Computed values

germanium-I, substitutional Nb dopant (NbGe), q = +1, Nb displaced from the lattice site on relaxation, similar to a vacancy–interstitial complex
functional: HSE
remark: rough, as its electronic state depends on the k-points; the force constants are rough
on-site force constant of Nb along the softest direction: 11.9 eV/Å²
on-site IFC of Nb (intermediate axis): 14.2 eV/Å²
on-site force constant of Nb along the stiffest direction: 16.2 eV/Å²